r2SCAN+rVV10 run on HfO2, tetragonal, S.G. P42/nmc, cation sites 9.38% Sc and 9.38% V, no applied stress, one SQS realization with cell contents Hf26Sc3V3O64 (remark: the tetragonal cell is distorted, and is tetragonal only on average; the cell is held, and may deform if free) finished: Z*(Sc), mean = 4.08 e, Z*(Hf), mean = 5.32 e, Z*(V), mean = 5.04 e, Z*(O), mean = -2.59 e